First-principles data

When a wurtzite-type AlN(0001) capacitor with O-terminated RuO2(101) electrodes at zero bias (8 cation planes thick, rutile RuO2 strained to fit the film, single domain, polarized from bottom to top, with one N vacancy in the outermost layer at the bottom interface, one per 50 Å², neutral cell) is calculated with r²SCAN+rVV10 (remark: not checked against measurements; an electrode reconstructed; the defect may be spread over several sites), the nearest Ru-to-vacancy distance (relaxed) is 2.04 Å, the nearest O-to-vacancy distance (relaxed) is 2.14 Å and the nearest N-to-vacancy distance (relaxed) is 2.51 Å.